Simulation summary

## hexagonal Ti5HfN6 in #187
MACE-MPA-0 (machine-learned potential) results
lowest zone-centre optic mode frequency (negative when imaginary): 83.24 cm⁻¹

## tetragonal PtOS in #129, lattice parameters set to ZrOS values
WC results
lowest zone-centre optic mode frequency (negative when imaginary): -372.9 cm⁻¹

## trigonal BeCdSSe in #156
MACE-MPA-0 (machine-learned potential) results
lowest zone-centre optic mode frequency (negative when imaginary): 90.26 cm⁻¹

## PbSnSSe in Pmm2, +1.5% shear strain between [010] and [100]
DFT (PBE) results
lowest zone-centre optic mode frequency (negative when imaginary): 26.39 cm⁻¹

## tetragonal TiZrBa2O6 in #99, starting from the monoclinic Cm structure
DFT (PBEsol) results
lowest zone-centre optic mode frequency (negative when imaginary): 90.00 cm⁻¹
mean electronic dielectric constant ε_∞: 5.364
mean long-wavelength refractive index: 2.316
optical birefringence (extraordinary minus ordinary): -0.089

## trigonal AlGa3As4 in #156, +1.5% uniaxial deformation along [0001]
GFN1-xTB (tight binding) results
lowest zone-centre optic mode frequency (negative when imaginary): 39.58 cm⁻¹

## orthorhombic GeSi5 in #51, under 1.5 GPa pressure
r2SCAN meta-GGA results
lowest zone-centre optic mode frequency (negative when imaginary): 87.28 cm⁻¹

## KInS2 in R-3m, +1.5% biaxial strain in the (0001) plane, other dimensions held
DFT (PBEsol) results
lowest zone-centre optic mode frequency (negative when imaginary): 91.47 cm⁻¹
mean electronic dielectric constant ε_∞: 5.645
mean long-wavelength refractive index: 2.376
optical birefringence (extraordinary minus ordinary): -0.379

## wurtzite ZnS in P63mc
revPBE+D3 results
lowest zone-centre optic mode frequency (negative when imaginary): 67.46 cm⁻¹

## trigonal HgCdS2 in #156
DFT (PBEsol) results
lowest zone-centre optic mode frequency (negative when imaginary): 32.71 cm⁻¹

## AlB2-type YB2, (0001) in-plane biaxial strain of -1%
DFT (PBE) results
lowest zone-centre optic mode frequency (negative when imaginary): 347.4 cm⁻¹

## SnSiO3 in Pm-3m
revPBE results
lowest zone-centre optic mode frequency (negative when imaginary): 83.66 cm⁻¹

## tetragonal ScLa in #123
optB88-vdW results
lowest zone-centre optic mode frequency (negative when imaginary): 147.6 cm⁻¹

## tetragonal LiKSe in #129, +0.8% uniaxial deformation along [100]
DFT (PBEsol) results
lowest zone-centre optic mode frequency (negative when imaginary): 90.89 cm⁻¹
mean electronic dielectric constant ε_∞: 4.121
mean long-wavelength refractive index: 2.030

## ThCr2Si2-type Ir2YSi2, under 6 GPa pressure
SevenNet-0 (machine-learned potential) results
lowest zone-centre optic mode frequency (negative when imaginary): 101.2 cm⁻¹

## NaLiTa2O6 in Amm2
SevenNet-0 (machine-learned potential) results
lowest zone-centre optic mode frequency (negative when imaginary): -179.4 cm⁻¹

## tetragonal GeSi2C3 in #119, lattice parameters set to PbSi2C3 values
DFT (PBEsol) results
lowest zone-centre optic mode frequency (negative when imaginary): 220.5 cm⁻¹

## monoclinic Sn2HfGeO8 in #6
SevenNet-l3i5 (machine-learned potential) results
lowest zone-centre optic mode frequency (negative when imaginary): 36.99 cm⁻¹

## LaYS3 in P3m1
DFT-LDA results
lowest zone-centre optic mode frequency (negative when imaginary): 87.31 cm⁻¹

## Mg2YPO2 in I4/mmm
SevenNet-l3i5 (machine-learned potential) results
lowest zone-centre optic mode frequency (negative when imaginary): -92.95 cm⁻¹

## trigonal Pb2SbCl in #156
DFT (PBE) results
lowest zone-centre optic mode frequency (negative when imaginary): 38.20 cm⁻¹

## trigonal ScAl2N3 in #156, +4.5% [1-100] uniaxial strain, lateral dimensions fixed
DFT (PBEsol) results
lowest zone-centre optic mode frequency (negative when imaginary): 84.65 cm⁻¹
mean electronic dielectric constant ε_∞: 5.598
mean long-wavelength refractive index: 2.366

## Ti2N2O in Cmc21
DFT (PBE) results
lowest zone-centre optic mode frequency (negative when imaginary): 113.0 cm⁻¹
mean electronic dielectric constant ε_∞: 5.993
mean long-wavelength refractive index: 2.448

## TiAsCl in P3m1, +1% biaxial strain in the (0001) plane, other dimensions held
DFT-LDA results
lowest zone-centre optic mode frequency (negative when imaginary): 150.2 cm⁻¹

## cubic AlAu in #227
DFT-LDA results
lowest zone-centre optic mode frequency (negative when imaginary): 81.49 cm⁻¹

## tetragonal TaNbC2 in #123
PW91 results
lowest zone-centre optic mode frequency (negative when imaginary): 175.9 cm⁻¹

## trigonal Ga2TeSe in #164, -1.5% uniaxial deformation along [1-100]
MACE-MPA-0+D3(BJ) (machine-learned potential) results
lowest zone-centre optic mode frequency (negative when imaginary): 22.00 cm⁻¹

## FePtNi2 in P2/m
SevenNet-0 (machine-learned potential) results
lowest zone-centre optic mode frequency (negative when imaginary): 56.69 cm⁻¹

## rutile TiO2 in P42/mnm, -0.5% biaxial strain in the (001) plane
DFT-LDA results
lowest zone-centre optic mode frequency (negative when imaginary): 95.88 cm⁻¹

## monoclinic MgBaF2Br2 in #8
PET-MAD-S 1.6 (machine-learned potential) results
lowest zone-centre optic mode frequency (negative when imaginary): 45.25 cm⁻¹

## trigonal Sn2S3Se in #156
PBE+D3(BJ) results
lowest zone-centre optic mode frequency (negative when imaginary): 28.73 cm⁻¹

## cubic NiReSb in #216
RPBE results
lowest zone-centre optic mode frequency (negative when imaginary): 125.4 cm⁻¹